Calculated properties

TaCuZn2 [P4/mmm, tetragonal] | HSE06 | computed band gap 0.00 eV